Simulation summary

When pyrite-type MnTe₂ in Pa-3 is calculated with vdW-DF2, the calculated band gap is 0.00 eV.
We ran DD-r²SCANH with spin-orbit coupling on SrHI₃O₉ in P2₁/c (r2SCAN-optimized structure) and found that its calculated minimum direct band gap is 5.77 eV.